Within DFT-r2SCAN, AcOI (P4/nmm) is found to have an electronic dielectric constant of 4.32.

Within DFT-r2SCAN, Li3Sn2Cl7 (P1) is found to have an electronic dielectric constant of 3.94.

Within DFT-r2SCAN, Cd2HgS3 (P3m1) is found to have an electronic dielectric constant of 6.34.

Within DFT-r2SCAN, CdNa2S4Sn (I-42m) is found to have an electronic dielectric constant of 4.11, a frequency of the lowest Γ-point optical mode of 62 cm⁻¹ and a highest optical phonon frequency for q → 0 including the nonanalytic term of 370 cm⁻¹.